First-principles data

At the r²SCAN level, an In atom (bonded to 5 O at 2.04 to 2.19 Å) in a-InGaZnO4 at a low density of 5.53 g/cm³ (defect-free, quenched sample 5) (remark: such values missed their lab check, which had only other elements; a learned potential made the glass) shows a quadrupole coupling C_Q of ¹¹⁵In of 182 MHz and a field-gradient asymmetry η of 0.89.